Crystal & Case & Functional & Remark & non-dissociative adsorption energy (negative if bound) [eV] \\
\hline
bare copper(111) & HfCl4 adsorbed on a full inhibitor layer of ethanol (bound by EtOH → C2H5O* + ½ H2; 4.7 per nm²), 1.48 nm² cell & r²SCAN+rVV10 & not checked against measurements & -0.37 \\
amorphous SiO2 with 4.1 OH per nm² & MoO2Cl2 adsorbed on a full inhibitor layer of ethanol (bound by EtOH + OH* → C2H5O* + H2O; 3.4 per nm²), less one molecule per cell,, 1.45 nm² cell & HSE06-D3(BJ)//r²SCAN+rVV10 & not checked against measurements; one patch of a glass that a learned potential made; the slab has a lower form & -0.73 \\
bare Pt(111) & bis(cyclopentadienyl)dihydridomolybdenum adsorbed, 1.07 nm² cell & r²SCAN+rVV10 & its electronic state is in doubt; the adsorbed molecule has a nearly broken bond & -3.40 \\
bare tungsten(110) & methoxo(methyl)bis(methylcyclopentadienyl)hafnium adsorbed on a full inhibitor layer of acetylacetone (enol) (bound by Hacac → C5H7O2* + ½ H2; 2.7 per nm²), 1.48 nm² cell & optB88-vdW//r²SCAN+rVV10 & not checked against measurements & -0.98 \\
amorphous Si$_{3}$N$_{4}$ with surface densities of 4.3 NH$_{2}$ and 4.3 NH per nm² & tetrakis(dimethylamido)hafnium adsorbed on a full inhibitor layer of 2,2,6,6-tetramethyl-3,5-heptanedione (enol) (bound by Hthd + NH2* → C11H19O2* + NH3; 1.7 per nm²), 1.16 nm² cell & ωB97M-V//r²SCAN+rVV10 & not checked against measurements; one patch of a glass that a learned potential made; the slab has a lower form & -0.79 \\
bare ruthenium(0001) & tetrakis(dimethylamido)hafnium adsorbed on a full inhibitor layer of bis(dimethylamino)dimethylsilane (bound by SiMe2(NMe2)2 → SiC6H17N2* + ½ H2; 1.9 per nm²), 1.57 nm² cell & rev-vdW-DF2//r²SCAN+rVV10 & not checked against measurements & -0.58 \\
non-crystalline Al$_{2}$O$_{3}$ with 7.2 surface OH groups per square nanometer & MoCl5 adsorbed on a full inhibitor layer of pyrrole (bound by pyrrole + OH* → C4H4N* + H2O; 2.7 per nm²), 1.11 nm² cell & rev-vdW-DF2//r²SCAN+rVV10 & not checked against measurements; one patch of a glass that a learned potential made; the slab has a lower form & -1.24 \\
pristine TiN(100) & WCl5 adsorbed on a full inhibitor layer of bis(dimethylamino)dimethylsilane (bound by SiMe2(NMe2)2 → SiC4H12N* + C2H6N*; 1.1 per nm²), less one molecule per cell,, 1.78 nm² cell & r²SCAN+rVV10 & not checked against measurements; its electronic state is in doubt & -6.09 \\
amorphous HfO2 with 6.7 OH per nm² & dichlorobis(cyclopentadienyl)hafnium adsorbed on a full inhibitor layer of aniline (bound by aniline + OH* → C6H6N* + H2O; 4.2 per nm²), 1.19 nm² cell & r²SCAN+rVV10 & not checked against measurements; one patch of a glass that a learned potential made & -0.74 \\
non-crystalline InGaZnO$_{4}$ with 6.9 surface OH groups per square nanometer & HfCl4 adsorbed on a full inhibitor layer of (dimethylamino)trimethylsilane (bound by SiMe3(NMe2) + H* → SiC3H9* + C2H7N; 3.4 per nm²), less one molecule per cell,, 1.16 nm² cell & rev-vdW-DF2//r²SCAN+rVV10 & not checked against measurements; it binds more strongly between the inhibitors; one patch of a glass that a learned potential made; the slab has a lower form & -0.43 \\
non-crystalline TiO$_{2}$ with 4.1 surface OH groups per square nanometer & H2O adsorbed on a full inhibitor layer of acetic acid (bound by AcOH + OH* → C2H3O2* + H2O; 4.1 per nm²), 1.46 nm² cell & r²SCAN+rVV10 & this method missed its lab check on layers' densities and losses; includes a rearrangement of the surface; one patch of a glass that a learned potential made & -0.72 \\
bare molybdenum(110) & tetrakis(dimethylamido)hafnium adsorbed on a full inhibitor layer of acetic acid (bound by AcOH → C2H3O* + O* + ½ H2; 3.9 per nm²), less one molecule per cell,, 1.54 nm² cell & rev-vdW-DF2//r²SCAN+rVV10 & not checked against measurements & -1.28 \\